Simulation summary

Crystal & Symmetry & Functional & ΔE_mix vs. I4/mmm GdPd2Si2 and I4/mmm GdPd2Ge2 [meV atom⁻¹] & Poisson's ratio (Voigt–Reuss–Hill average) & v_L (polycrystal) [km s⁻¹] & Shear sound speed (polycrystalline) [km s⁻¹] & Debye temperature from elastic constants [K] \\
\hline
Gd2GePd4Si3 & Amm2, no. 38 & DFT (PBEsol) & -0.920 & 0.326 & 4.881 & 2.481 & 321.4 \\